Calculated properties

When AlZn2SbSO5 in P1 is calculated with GGA-PBEsol, the electron effective mass m* is 0.22 m_e.
We ran HSE on SnHf2SiO8 in P2/m and found that its calculated energy gap is 4.05 eV.
We ran r²SCAN on ZrVC in P21/m and found that its volume per atom is 14.3 Å3/atom.
We ran HISS on Zn3WN4 in I-42m and found that its wavenumber of the lowest-lying optical phonon at the Brillouin zone centre (negative if imaginary) is 157.8 cm^-1.
We ran r²SCAN on NbSiSb in P4/nmm and found that its wavenumber of the lowest-lying optical phonon at the Brillouin zone centre (negative if imaginary) is 109.2 cm^-1.
We ran HSEsol on TaWGeSi3 in P4mm and found that its electronic DOS in a window of about ±0.4 eV centered on the Fermi energy is 0.181 states/eV per atom.
We ran rSCAN on ScAlSi in Cmcm and found that its volume per atom is 17.1 Å3/atom.
We ran r2SCAN+SOC on TiCrRu5Ir in Amm2 (at 4 GPa) and found that its electronic DOS in a window of about ±0.2 eV centered on the Fermi energy is 0.966 states/eV per atom.
When YInAl2N4 in I-4 is calculated with DD-r2SCANH, the calculated direct band gap is 3.723 eV.
We ran DSH+SOC on La3Se2SF3 in R32 and found that its calculated energy gap is 2.64 eV.
When CaMgC3 in Pmn21 is calculated with GGA-PBEsol, the transverse wave speed cT in a polycrystalline solid is 3.428 km/s and the Debye temperature ΘD from the average sound velocity is 471.3 K.
When BeCd3Se2Te2 in Pmm2 (at the lattice parameters of BeMg3Se2Te2) is calculated with r²SCAN (remark: without LO-TO splitting), the highest Γ-point phonon frequency is 454 cm^-1.
We ran HSE on HgZnSSe in P63mc and found that its volume per atom is 24.5 Å3/atom.
When MoPt2Au2 in P-3m1 (uniaxial strain ∥ [1-100]: +2%, transverse dimensions constant) is calculated with HISS, the calculated energy gap is 0.00 eV.
When Cd3PBrI2 in Pm is calculated with r²SCAN, the wavenumber of the lowest-lying optical phonon at the Brillouin zone centre (negative if imaginary) is 23.70 cm^-1, the mean clamped-ion dielectric constant is 4.829 and the direction-averaged n(0) is 2.197.
When LiSr2CuO4 in P4/mmm is calculated with HSEsol, the volume per atom is 12.7 Å3/atom.